| Formula | Space group | Case | Theory | Remark | Result |
|---|---|---|---|---|---|
| monoclinic TaInO4 | - | temperature: 300, grain: 20 | Boltzmann equation in PET-MAD, on a structure that the potential relaxed and DFT didn't | - | wave-like tunneling fraction of κL at room temperature from the Boltzmann transport equation with a machine learning potential 3 %; proportion of heat-carrying phonon scattering due to 4-phonon interactions at room temperature (Peierls-Boltzmann equation, machine-learning force field) 4 %; phonon MFP at 50% of cumulative κL at room temperature from the Boltzmann transport equation with an MLIP 43.1 nm; mean LTC in 20 nm grains at room temperature from Boltzmann transport calculations using a machine-learned force field 4.97 W/m-K |
| TlIO3 | R3m | - | r²SCAN+rVV10 | without LO-TO splitting | ω_max(Γ) 738 cm^-1 |